According to r2SCAN, ScNiPtIn in F-43m has a normalized volume derivative of the magnetic moment, (V/M)(dM/dV) of 5.37 and an incompressibility K of 144 GPa.

At the r2SCAN level, the Zr-Zn-Sn compound Zr₈ZnSn₂ in C2/m, no. 12 shows an average Zr Bader charge of 0.52 e, an average Zn Bader charge of -1.23 e and an average Sn Bader charge of -1.47 e.

At the r2SCAN level, the Rh-In-Ga compound Rh₃InGa₂ in P4/mmm, no. 123 shows a Rh–Ga nearest-neighbor distance of 2.56 Å and a Rh–In nearest-neighbor distance of 2.83 Å.

According to r2SCAN, the Cr-Co-Ir compound CrCoIr₂ in Amm2, no. 38 has a saturation magnetic polarisation Js of 0.056 T and a degree of spin polarisation at the Fermi energy of -28 %.

At the r2SCAN+rVV10 level, Y2ScTe in Amm2 shows a spectral reflectance R(λ) at 450 nm of 38 %, a spectral reflectance R(λ) at 550 nm of 53 %, a spectral reflectance R(λ) at 633 nm of 56 % and a spectral reflectance R(λ) at 650 nm of 55 %.

According to r2SCAN+U, the barium nickel cobalt oxide BaNiCo₃O₈ in R3̄m, no. 166 has an ab-plane effective electron mass of 0.83 m_0.

According to r2SCAN+rVV10, ZrGeTe₄ in Cmc2₁, no. 36 has a CBM effective mass of 0.41 m_0.

According to r2SCAN, GdTbO₂Se in P3m1, no. 156 has a CBM effective mass of 0.88 m_0.

At the r2SCAN+rVV10 level, VSbTe₄ in C2/m, no. 12 shows a V–Te nearest-neighbor distance of 2.74 Å and a Sb–Te nearest-neighbor distance of 2.95 Å.

According to r2SCAN+rVV10, C7H8AgN5O3 in P-1 has an electron density-of-states effective mass of 5.8 m_0, an effective density of states at the conduction band edge at 300 K of 3.5e+20 per cm³, a CB1–CB2 separation of 0.06 eV, a mh* of 8.7 m_0, a mh* (DOS) of 12 m_0 and a NV (300 K) of 1.1e+21 per cm³.

At the r2SCAN+rVV10 level, the bismuth indium sulfide Bi₂In₄S₉ in P2₁/m, no. 11 shows an electron effective mass along b of 0.24 m_0, a conduction-band effective mass along a of 0.57 m_0 and an out-of-plane (⊥ ab) electron effective mass m* of 0.75 m_0.

At the r2SCAN level, LiBiAs₂O₇ in C2, no. 5 shows a hole effective mass along a direction 20° from [101] of 0.97 m_0, a b-axis hole effective mass of 1.2 m_0 and a mh* along [101̄] of 5.2 m_0.